Crystal, Space group, Case, Method, Remark, Result
hydroxylated m-HfO2(001) [7.6 bridging OH nm⁻²], -, "etch step *Hf + *OH + HF(g) + H2O(g) → *Hf-F + H2O(g) + H2O(g) (HF turning OH into H2O, with H2O as the proton's relay), 1.06 nm² cell", transition-state theory on HSE06-D3(BJ)//r2SCAN+rVV10, not checked against measurements; a lower path may exist; the barrier may be largely the molecule's release from another site; the products lie above the transition state, "log10 of the rate constant of crossing the barrier in s⁻¹ (from the adsorbed state, 25 °C) 11.0; log10 of the rate constant of crossing the barrier in s⁻¹ (from the adsorbed state, 250 °C) 11.9"
V_O–2H complex near the interface of a-Al2O3 on a-InGaZn4O7, -, 1.0 Å into the amorphous InGaZn4O7 from interface 1, r²SCAN, one site in one model; a metastable level in HSE06; the glass itself may hold the carrier; the same calculation in HSE06 missed its lab check, transition level above valence band of amorphous InGaZn4O7 (+1/0) 0.28 eV
"bare NiSi(010), in the setting Pnma, whose b is the shortest axis", -, "etch step CHF3(g) → CHF2 (on 1 Si) + F (on 1 Si) (CHF3 breaking its C-F bond), 1.13 nm² cell", transition-state theory on rev-vdW-DF2//r2SCAN+rVV10, "not checked against measurements; a structure isn't fully relaxed; the surface is metastable, as it has a lower form", "log10 of the rate of crossing the barrier in s⁻¹ (from the gas at 1 Torr, per free site, 25 °C) -7.6; log10 of the rate of crossing the barrier in s⁻¹ (from the gas at 1 Torr, per free site, 250 °C) -3.3; log10 of the rate of crossing the barrier in s⁻¹ (from the gas at 1 Torr, per free site, 600 °C) -0.8; log10 of the rate constant of crossing the barrier in s⁻¹ (from the adsorbed state, 25 °C) 0.4; log10 of the rate constant of crossing the barrier in s⁻¹ (from the adsorbed state, 250 °C) 5.4"
reaction Ti(N(CH3)2)4* → Ti(CH3NCH2)(N(CH3)2)3* + H* on Si-terminated C54-TiSi2(111) precovered with 17.6 Ti per nm², -, 1.82 nm² cell, RPBE//rev-vdW-DF2, "the program warned about an electronic state; the barrier may be too high, as the path starts above the reactants' lowest state", activation barrier from the adsorbed reactant 0.91 eV
Mo, Im-3m, interstitial P (P_i) diffusion, r2SCAN + harmonic transition-state theory, "not checked against measurements; the barrier differs much at the rougher settings that chose the path; most of the impurity would be trapped at vacancies, so a measured diffusivity would be lower", log10 of the diffusivity in m²/s (100 °C) -11.8; log10 of the diffusivity in m²/s (400 °C) -9.8; log10 of the diffusivity in m²/s (800 °C) -8.9; activation energy of diffusion (Arrhenius slope at 400 °C) 0.33 eV; log10 of the diffusion prefactor D0 in m²/s (400 °C) -7.3
RhAl, Pm-3m, "free-standing 1.16 nm diameter [100] nanowire, 24 atoms per repeat, as Al12Rh12", PBEsol + non-self-consistent spin-orbit coupling on rescaled r2SCAN geometries, -, density of states at the Fermi level 0.400 states/(eV atom)
TaN(001)/a-HfO2/TaN(001) stack with 4.8 extra O atoms per nm², -, model's 23 N atoms bonded to five Ta in the electrode in a stack, PBEsol on r2SCAN geometries, "atoms' shifts narrowly missed their lab check; one small model of the interface; the stack has a lower, rebuilt form", mean initial-state N 1s binding-energy shift (relative to the mean line inside the electrode) -0.63 eV; lowest initial-state N 1s binding-energy shift (relative to the mean line inside the electrode) -1.02 eV; highest initial-state N 1s binding-energy shift (relative to the mean line inside the electrode) -0.06 eV
the gas-phase dissociative electron attachment e⁻ + GeF2(NH2) → GeF(NH2)⁻ + F, -, -, CCSD(T)//ωB97X-D3(BJ), not checked against measurements, thermochemical threshold energy at 0 K 3.01 eV
"SiO2(101) (α-cristobalite) with a trimethylsilyl (TMS) coverage of 2.4 nm⁻², bound through O, and an OH coverage of 2.4 nm⁻²", -, "etch step (*O)Si(CH3)3 + H2O(g) → (*O)Si(CH3)2(OH) + CH4(g) (H2O replacing CH3), 1.63 nm² cell", r2SCAN+rVV10, -, Bader charge of the reacting Si atom at the transition state 3.08 e; Bader charge of the reacting C atom at the transition state -0.57 e; Bader charge of the reacting O atom at the transition state -1.38 e; Bader charge of the reacting H atom at the transition state 0.57 e
H2 adsorbed on Ru(0001) precovered with 1.3 PhEt per nm², -, "1.59 nm² cell, PhEt: ethylbenzene", rev-vdW-DF2, -, net Bader charge on the adsorbate -0.08 e; work function change on adsorption -0.08 eV; highest harmonic wavenumber of the adsorbate 2123 cm-1
Al in place of one Si atom 1.5 Å below the Si-terminated CoSi2(111) surface, -, -, rev-vdW-DF2, this method missed its lab check on pure metals; the thin clean slab is slightly more stable with its upper planes slid, "substitution energy (Al taken from solid Al, Si returned to solid Si) 0.14 eV; segregation energy (from the like site 6.1 Å deep, negative if this site is favored) 0.05 eV"
Al, Fm-3m, "cleavage on the (210) plane, cut between atomic planes 0.89 Å apart", r2SCAN+rVV10 on r2SCAN geometries, not checked against measurements, "relaxed work of separation (both faces together, in the 1×1 cell) 2.68 J/m²; rigid work of separation (both faces together, unrelaxed) 2.75 J/m²; peak traction (in rigid separation, estimated at r2SCAN's peak opening) 15.0 GPa"
InGaZnO4, P2/m, "Os incorporated on the Ga sublattice, with its cations ordered, net spin 1 μB at charge +2 and 0 μB at charge +1", HSE, "the spin is unsure; from an extrapolated curve; such barriers missed their lab check, and real ones can be far lower", classical capture barrier from the configuration-coordinate curves (hole capture at charge +1) 0.33 eV
HfZrO4, Pc, "C on O's site next to interstitial H, polar orthorhombic phase, Hf and Zr in alternate (001) planes, charge 0, spin 1/2, on the O site with 2 Hf and 1 Zr at a mean 2.11 Å, about C1 symmetry, nucleus: H with 1 C at 1.10 Å, 1 Zr at 2.43 Å and 2 Hf at 2.48 to 2.54 Å, part of the defect, 1.1 Å from the atom with the most spin", HSE, this charge is never the stable one, principal ¹H hyperfine value (smallest in size) 11.4 MHz; principal ¹H hyperfine value (middle in size) -19.6 MHz; principal ¹H hyperfine value (largest in size) -51.6 MHz
"Si(111) capped by a monolayer of F, one on each topmost Si", -, "etch step (*Si)3Si• + SF4(g) → (*Si)3SiF + SF3(g) (the dangling bond taking F from SF4), 1.15 nm² cell", RPBE//r2SCAN+rVV10, r2SCAN+rVV10 missed its lab check on barriers; semilocal DFT tends to lower or remove radicals' barriers, "activation barrier (from the adsorbed state) 0.11 eV; transition-state energy (relative to the separated reactants) 0.29 eV; reverse barrier (from the adsorbed products) 1.87 eV; overall barrier (largest rise from any state to a later one, desorption included) 0.29 eV"
a-In-Ga-O (cation ratio In:Ga = 3:1), -, "O atom (bonded to 2 In and 1 Ga; to 3 In and 1 Ga without the defect; 2.69 Å from the defect) at interstitial H (charge -1; as H on metal; nearest metals In at 1.8 Å, In at 1.9 Å, Ga at 3.1 Å, In at 3.2 Å and In at 3.4 Å)", r²SCAN, such values missed their lab check; a learned potential made the glass; usually not the lowest form at this charge; includes a lasting rearrangement of the glass, quadrupole coupling C_Q of ¹⁷O -4.13 MHz; field-gradient asymmetry η 0.82
Ir(C2H4)(CO)3* dissociation into Ir(CO)3* and C2H4* on Ir(111), -, -, harmonic transition-state theory on RPBE//rev-vdW-DF2, an earlier saddle may be higher, "log10 of the backward rate constant in s⁻¹ (300 °C, per site at unit coverages) 0.8"
scission of Pt(CH3)2* into Pt(CH2)(CH3)* and H* on the (011) face of PtSi terminated by Si (axes b < a < c), -, -, harmonic transition-state theory on rev-vdW-DF2, this method missed its lab check on barriers; a pose with a barely broken bond is lower, log10 of the forward rate constant in s⁻¹ (200 °C) -2.7; log10 of the forward rate constant in s⁻¹ (300 °C) -0.1; log10 of the forward rate constant in s⁻¹ (400 °C) 1.7
cubic BAs, -, "Sn incorporated on the As sublattice, charge -1, no free-carrier scattering, 1e20 defects/cm³", r2SCAN + T-matrix and Boltzmann transport, this method missed its lab check on dopants that give free carriers, lattice thermal conductivity at 200 K 261 W/(m K); lattice thermal conductivity at 400 K 161 W/(m K); lattice thermal conductivity at 600 K 125 W/(m K)
reaction SiCH3* → CH3* + Si* on NiSi2(111), -, -, non-spin-polarized r2SCAN+rVV10//rev-vdW-DF2 in VASP, the same calculation in rev-vdW-DF2 missed its lab check; these minima needn't be the lowest, forward barrier from the local minimum just before the transition state 1.016 eV; reverse barrier from the local minimum just after the transition state 0.866 eV
Ru(acac) adsorbed on Ru/Si-terminated CsCl-type RuSi(110), -, acac: acetylacetonate, r2SCAN+rVV10//rev-vdW-DF2, the same calculation in rev-vdW-DF2 missed its lab check, "formation energy (against Ru(s), CH4(g), H2O(g) and H2(g)) 6.18 eV"
CF2 adsorbed on bare anatase TiO2(101), -, "coverage 0.86 per nm², reacted: split into CF (on O and Ti) and F (on Ti), 1 C-F bond opened", r2SCAN+rVV10, not checked against measurements; other products may be lower, reactive adsorption energy from the gas (negative if exothermic) -2.41 eV
GaAs, -, "Mn interstitial, with the pure elements as reservoirs", r2SCAN with HSE06 band edges, a lower state may be missing; not checked against measurements, formation energy with Fermi level in mid gap 1.62 eV; most stable charge with Fermi level in mid gap 2 e
"GaN (0001) surface, 2×2, Ga adatoms, otherwise adsorbate-free", -, "reaction SiH4(g) → SiH3* + H* (dissociative adsorption; SiH3 goes to the Ga adatom and H to the Ga rest atom) at an adatom and the nearest rest atom (bare Ga and bare Ga), 1.05 nm² cell", transition-state theory on ωB97M-V//r2SCAN+rVV10, r2SCAN+rVV10 missed its lab check on barriers; other bonds change too, "log10 of the rate of crossing the barrier in s⁻¹ (from the gas at 1 Torr, per free site, 700 °C) 3.4; log10 of the rate of crossing the barrier in s⁻¹ (from the gas at 1 Torr, per free site, 900 °C) 3.4; log10 of the rate of crossing the barrier in s⁻¹ (from the gas at 1 Torr, per free site, 1100 °C) 3.4; log10 of the rate constant of crossing the barrier in s⁻¹ (from the adsorbed state, 700 °C) 9.7; log10 of the rate constant of crossing the barrier in s⁻¹ (from the adsorbed state, 900 °C) 10.1; log10 of the rate constant of crossing the barrier in s⁻¹ (from the adsorbed state, 1100 °C) 10.4"
"P21/c HfO2 co-doped with 6.25% Y and 3.12% Si on the cation sublattice, charge-compensated by vacancies on 1.56% of O sites", -, "stress-free, one quasi-random Hf29Y2SiO63 cell", r²SCAN, not checked against measurements, energy relative to the polar Pca21 phase -49.3 meV per formula unit
a free-standing (001) film of 6 cation layers cut from polar orthorhombic (Pca21) ZrO2, -, "polar axis c, with 1 H2O taken up on each face and 1 × (H⁺ taken off on the positive face and H⁺ added on the negative face) per 27 Å² cell", r2SCAN+rVV10, the same calculation in HSE06 missed its lab check; sensitive to the arrangement of H; the k-mesh can miss a band edge, "ionisation energy (from the bulk band edge, polarization's positive face) 6.79 eV; ionisation energy (from the bulk band edge, polarization's negative face) 5.82 eV"
bare TiN(100) surface, -, "reaction [C4H9O3P]H* + RuCp2 → [C4H9O3P]Ru(C5H5)* + CpH (RuCp2 = bis(cyclopentadienyl)ruthenium) at a full inhibitor layer of butylphosphonic acid (bound by BuPO3H2 → PC4H10O3* + ½ H2; 5.6 per nm²), 1.78 nm² cell, gas at 10 Pa", transition-state theory on rev-vdW-DF2//r2SCAN+rVV10, "not checked against measurements; from a constrained structure, not a true saddle; its electronic state is in doubt; the final products' energy is unknown; with estimated vibrations", "log10 of the net rate per site in s⁻¹, ignoring competing reactions (150 °C) -104.1; log10 of the net rate per site in s⁻¹, ignoring competing reactions (250 °C) -84.2; log10 of the net rate per site in s⁻¹, ignoring competing reactions (350 °C) -70.6"
F_O in amorphous In-Zn oxide (In:Zn = 1:2), -, "at an O site originally bonded to In at 2.11 Å, In at 2.13 Å, In at 2.26 Å, In at 2.32 Å", HISS, "a learned potential made the glass; not checked against measurements; one site in one model; the ion has left its site, so it's more like an interstitial near a neutral vacancy; includes a lasting rearrangement of the glass", transition level below conduction band (+1/-1) -0.35 eV
gaseous PO2Br⁺, -, "doublet, cation of: bromodioxophosphorus", ωB97X-D3(BJ), -, shortest P-O distance (center to ligand) 1.431 Å; longest P-O distance (center to ligand) 1.521 Å; P-Br distance 2.072 Å; smallest Br-P-O angle 98 degrees; largest Br-P-O angle 130 degrees; O-P-O angle 133 degrees
zinc-blende InP, F-43m, interstitial As, r2SCAN+rVV10, the spin is unsure; a lower state may be missing, unpaired electrons (charge +3) 0.0
Re, P63/mmc, dissolved Ru, RPBE on r2SCAN geometries, the same calculation in r2SCAN missed its lab check on differences between solutes, "equilibrium activation energy of diffusion by vacancies, from its most stable site 4.89 eV"
MoSi2, I4/mmm, interstitial Li (Li_i) diffusion, r²SCAN, -, magnetic moment of Li (at the transition state) 0.0 μB; relaxation volume (at the transition state) 14.0 Å³; shortest Li-Si distance (at the transition state) 1.88 Å; shortest Li-Mo distance (at the transition state) 2.13 Å